Computed values

When a fluorine atom occupying a nitrogen lattice site neighboring a magnesium atom occupying a gallium lattice site in wurtzite GaN in P63mc (charge +1, atom: N with 3 Ga at 1.91 to 1.92 Å and 1 Mg at 1.99 Å, 2.0 Å from the defect) is calculated with r2SCAN, the Bader charge of N (ground state) is -1.73 e and the change in the Bader charge of N (from the perfect crystal) is -0.12 e. We ran r²SCAN on r²SCAN+rVV10 geometries on an N atom (in Cl3H3MoN2; bonded to H, N and Mo) of the adsorbed product of the step N-MoCl4* + N2H4 → N-MoCl3(NHNH2)* + HCl (earlier: MoCl5 binds at N-H and loses Cl as HCl) on β-Si3N4(0001) with 6.0 NH2 and 6.0 NH per nm² (coverage 0.67 per nm²) (remark: the product may have lower forms) and found that its Bader charge of N (ground state) is -0.84 e, its Bader charge of N (with the core hole, counting its charge) is -0.90 e and its adsorbate's gain of Bader electrons with the core hole (which overstates the charge transfer) is 0.27. When a surface N atom (bonded to 2 H and Al, and to Hf of the adsorbate; 0.1 Å above the adsorbate-free surface's top heavy atom) beside the adsorbed product of the step N-H* + HfCl4 → N-HfCl3* + HCl on AlN(10-10), with one NH2 on each top Al and one H on each top N (coverage 1.08 per nm²) is calculated with r²SCAN on r²SCAN+rVV10 geometries (remark: the product may have lower forms), the Bader charge of N (ground state) is -1.59 e and the Bader charge of N (with the core hole, counting its charge) is -1.41 e. We ran r²SCAN on r²SCAN+rVV10 geometries on an N atom (in a molecule with no bond to the surface; bonded to H, N and C; donating an H bond to O) of intact adsorbed benzotriazole on (101) surface of α-cristobalite SiO2 with a single-silanol density of 4.9 nm⁻² (coverage 0.61 per nm²) and found that its Bader charge of N (ground state) is -0.87 e, its Bader charge of N (with the core hole, counting its charge) is -0.95 e and its adsorbate's gain of Bader electrons with the core hole (which overstates the charge transfer) is 0.10. We ran r²SCAN on r²SCAN+rVV10 geometries on an N atom (in C2H6N; bonded to 2 C, and to Ti of the surface) of the adsorbed product of the step SiMe2(NMe2)2 → SiMe2(NMe2)* + NMe2* on clean TiN(100) (coverage 0.86 per nm²) (remark: the product may have lower forms) and found that its Bader charge of N (ground state) is -1.22 e, its Bader charge of N (with the core hole, counting its charge) is -1.19 e and its adsorbate's gain of Bader electrons with the core hole (which overstates the charge transfer) is 0.56. When N at a vacancy trap site in Ru in P63/mmc (N next to 3 Ru) is calculated with r2SCAN, the Bader charge of N is -0.85 e and the Bader volume of N is 9.6 Å³.